Calculated properties

h-BN in P63/mmc, #194, carbon substitutional on boron paired with a boron vacancy defect, at the measured lattice, charge -1, spin 1/2, about Cs symmetry, nucleus: B with 3 N at 1.39 to 1.47 Å, 1.39 Å from the atom with the most spin by DFT-HSE06 → quadrupole coupling eQVzz/h of ¹¹B 3.63 MHz, field-gradient asymmetry η 0.37, net spin on the atom (in its Voronoi cell) -0.004 electrons, net s spin on the atom (in its PAW sphere) -0.002 electrons, net p spin on the atom (in its PAW sphere) -0.008 electrons
4H-SiC, boron substitutional on silicon paired with a scandium substitutional on silicon, 4H polytype, charge -1, spin 1/2, on the hexagonal site of Si and the quasi-cubic site of Si, about Cs symmetry, nucleus: C with 1 B at 1.69 Å, 2 Si at 1.88 Å and 1 Sc at 2.15 Å, with the most spin by PBEsol on HSE06 geometries → isotropic ¹³C hyperfine coupling a 53.8 MHz, axial ¹³C hyperfine coupling b (A∥ = a + 2b) 44.9 MHz, net spin on the atom (in its Voronoi cell) 0.473 electrons
gaseous TeMe(OSiMe3), name: methyl(trimethylsiloxo)tellurium by binary-encounter-Bethe (BEB) theory on G0W0 levels//ωB97X-D3(BJ) (remark: this method missed its lab check) → peak total electron-impact ionization cross section 23.4 Å²
gaseous Mo(NtBu)Br2, name: dibromo(tert-butylimido)molybdenum by G0W0@ωB97X-D3(BJ)//ωB97X-D3(BJ) (remark: not checked against measurements) → binding energy of occupied level 13 (counted from the highest, with levels of like energy grouped) 12.3 eV, binding energy of occupied level 14 (counted from the highest, with levels of like energy grouped) 13.1 eV, binding energy of occupied level 15 (counted from the highest, with levels of like energy grouped) 13.5 eV, binding energy of occupied level 16 (counted from the highest, with levels of like energy grouped) 13.8 eV, binding energy of occupied level 17 (counted from the highest, with levels of like energy grouped) 14.6 eV, binding energy of occupied level 18 (counted from the highest, with levels of like energy grouped) 15.9 eV
bare bixbyite In2O3(111), recoil ejection of In from the surface, kick along the outward normal to the In atom, which has 5 In-O bonds to the surface and lies 0.87 Å below the highest atom, 1.78 nm² cell at 0 K by DFT-r2SCAN (remark: not checked against measurements) → frozen-atom removal energy (to take neutral In far away with every atom frozen) 11.93 eV
the aqueous cleavage of the Ge-Si bond of Ge(OH)F2-SiH3 (a cluster model of SiGe) by water, 3 further explicit waters, in pure water, associative path by PBE0-D3(BJ)/SMD//B3LYP-D4 (remark: this method missed its lab check; the change with temperature is unreliable; ωB97M-V's barriers for Ge and SiGe are far above those from measured etch rates) → log10 of the Eyring rate per bond in s⁻¹ (80 °C, in pure water) -16.0, log10 of the Eyring rate per bond in s⁻¹ (160 °C, in pure water) -12.2
otherwise clean Si(001)-2×1, reaction CH3* → CH2* + H* (decomposition of an adsorbed fragment; the group's H moves to a surface Si atom that is bonded to its site, and its C atom bonds to a surface Si atom that is bonded to its site) at neighbouring atoms of two dimers in one row (Si-CH3 and Si-H), A_cell = 2.36 nm² by HSE06-D3(BJ)//r2SCAN+rVV10 (remark: not checked against measurements; a state with two lone dangling bonds may have a lower, spin-polarized form) → reaction energy 0.24 eV
extra Ti atom in porous organosilicate dielectric (SiCOH) with 2 CH3 : 3 Si, ground-state site in each structural model, averaged over models by DD-PBE0 on r2SCAN geometries (remark: not checked against measurements; the glass is a bond-switching model) → transition level above valence band (+2/+1) 5.94 eV